formula & symmetry & method & theoretical bandgap energy [eV] \\
\hline
Ca3Mo2O9 & Pnma & r2SCAN & 2.99 \\
MgZnGa2Al2Te2Se6 & C2 & r2SCAN+rVV10 & 2.16 \\
Cs1 Ga1 Pt2 & I$\bar{4}$2d & HSE06 with spin-orbit coupling & 0.00 \\
K1 Se4 Si2 & C2/m & HSE06 & 2.71 \\
In1 Li1 Te4 Zn2 & I$\bar{4}$ & HSE06 & 1.85 \\
Br48 Cu8 Mo1 Tl23 & P1 & r2SCAN+U+rVV10 & 0.19 \\
Li5Ga11Sb6SiSe9S3 & P1 & HSE06 & 1.92 \\
Au1 In1 O2 & P6$_3$/mmc & HSE06 & 1.06 \\
Bi2 Mg1 Ni1 Y1 & R3m & HSE06+D3 & 0.00 \\
As2 Cs8 Se9 & P$\bar{1}$ & HSE06+D3 & 2.22 \\
ordered TaIrGe$_{0.5}$Si$_{0.5}$ & P$\bar{4}$m2 & HSE06 & 1.44 \\
ordered TlMg$_6$Zn$_6$Te$_{6.5}$Se$_{6.5}$ & P1 & HSEsol & 1.55 \\